DFT results

Formula, System, Theory, Remark, ν̃_harm [cm-1]
"SiO2 (amorphous, surface OH: 4.1 nm⁻²)", "band of the C-C stretch of CH3 bonded to C (mixed with the N-C stretch of CH2 bonded to C and N; the lower in wavenumber of 2 such; one mode per cell) at the reacting site after the step O-H* + (O)2Hf(NEtMe)2* → (O)3Hf(NEtMe)* + HNEtMe (earlier: Hf(NEtMe)4 binds at O-H and loses NEtMe as HNEtMe, then the grafted group loses NEtMe as HNEtMe to another O-H), 1.5 nm² cell", rev-vdW-DF2, "such values missed their lab check in r2SCAN+rVV10; one small patch, and a learned potential made the glass; the product may have lower forms", 873